First-principles data

GaP in F-43m, Be on Ga's site at the antiphase boundary on (110), after sliding sideways from the ideal structure, charge -1 | PBEsol on rescaled r²SCAN geometries (VASP) (remark: not checked against measurements) | ΔE_seg (site adjacent to the fault plane, nearest position, negative = segregation favored) 0.262 eV | ΔE_seg (most favorable site near the fault, negative = segregation favored) -0.008 eV
N in place of one Ti atom 0.2 Å below the TiN(100) surface, N moves off-site on relaxation | rev-vdW-DF2 (remark: this method missed its lab check on pure metals; metastable, as the impurity lies over 1 eV lower away from the site; reference state: run without spin, though it may be magnetic) | energy of the impurity at this site relative to the same kind of site 4.2 Å deep (negative means more stable here) -0.83 eV
AlN in F-43m, cubic, In substituting for Al at an intrinsic stacking fault (ISF) on (111), defect charge of 0 | PBEsol on rescaled r²SCAN geometries (VASP) (remark: not checked against measurements) | ΔE_seg (site adjacent to the fault plane, nearest position, negative = segregation favored) 0.150 eV | ΔE_seg (most favorable site near the fault, negative = segregation favored) -0.002 eV
Cu in Fm-3m, cubic, Ir substituting for Cu at an extrinsic stacking fault (ESF) on (111) | r²SCAN (remark: not checked against measurements) | ΔE_seg (site adjacent to the fault plane, nearest position, negative = segregation favored) 0.027 eV | ΔE_seg (most favorable site near the fault, negative = segregation favored) 0.009 eV